DFT results

Crystal & Symmetry & Case & Theory & Result \\
\hline
Zr2AgIn & Pmm2, orthorhombic & - & PET-MAD-S 1.6 (machine-learned potential) & E_f -0.17 eV/atom \\
MgCdS2 & P-4m2, tetragonal & -2.4% equibiaxial strain in (001) & PET-OMat-S+D3(BJ) (machine-learned potential) & ΔE vs. the undeformed cell 4.206 meV/atom; mean in-plane stress σ_∥ (positive = tensile) -1.204 GPa \\
Cs2MoBr6 & Fm-3m, cubic & - & DFT-LDA & total magnetic moment per atom 0.22 μB per atom \\
CdPbSSe & P-6m2, hexagonal & in the unit cell of MgPbSSe & DFT-LDA & theoretical lowest direct band-gap energy E_dir 0.619 eV \\